Computed values

With HISS, we obtain for C6H8N2Se2 in P2_1/c (remark: doubtful: the k-mesh, or the interpolation on it, may be too coarse) a computed bandgap of 0.5 eV.
Calculations on CoPtSe4 in P2/m with rVV10 yield an electronic DOS in a window of about ±0.4 eV centered on the Fermi energy of 0.484 states/eV per atom.
With PET-OMat-S (machine-learned potential), we obtain for Pb3Hg3S2Te4 in P4mm a V/N of 31 Å³/atom.
Calculations on OsAl2B2 in P4/mbm with optB86b-vdW yield a V/N of 11 Å³/atom.
With PBEsol, we obtain for Ag2HgPbS2Te2 in C2 a V/N of 29 Å³/atom.
With MACE-MPA-0 (machine-learned potential), we obtain for PtAl5 in P-3m1 (on the lattice of NiAl5) a bulk modulus B_0 of 138 GPa.
With rVV10, we obtain for C5H4N2O3S2 in P-1 (-1.2% (001) biaxial strain) (remark: doubtful: the cell isn't fully relaxed) a harmonic mean of the directional hole effective masses of 1.791 m₀, a strain energy E_s of 0.455 meV per atom and an average of the two in-plane principal stresses (tension taken as positive) of -0.535 GPa.
Calculations on TiIrGe in Pnma with r2SCAN yield an E_form of -0.8 eV atom⁻¹.
Calculations on FeCo2Ni in P4/mmm with MACE-MPA-0 (machine-learned potential) yield an E_form of 0.0 eV atom⁻¹.
Calculations on Mn2Rh3Bi in P-3m1 with r2SCAN yield an E_form of -0.3 eV atom⁻¹.
With r2SCAN, we obtain for Cd4SSe2Te in I-4m2 a V/N of 24 Å³/atom.
With LDA, we obtain for In4AlSb2As3 in R3m an E_form of -0.2 eV atom⁻¹.
With PBEsol, we obtain for Li2PbF6 in R3 a bulk modulus B_0 of 31 GPa.
Calculations on PuIn2 in Fd-3m with r2SCAN yield a maximum local spin moment of 5.541 Bohr magnetons, a Poisson's ratio (Voigt–Reuss–Hill average) of 0.267, a polycrystalline longitudinal sound velocity of 3.193 km s⁻¹, an isotropic aggregate V_S of 1.801 km s⁻¹ and an elastic Debye temperature θ_D of 202.2 K.
Calculations on Fe5Sn in C2/m (spin-restricted) with r2SCAN yield an electronic DOS in a window of about ±0.2 eV centered on the Fermi energy of 1.482 states/eV per atom and a total energy with respect to the ferromagnetically initialised solution of 903.3 meV per Fe atom.
Calculations on La4ZnAg5 in Amm2 with optPBE-vdW yield a V/N of 26 Å³/atom.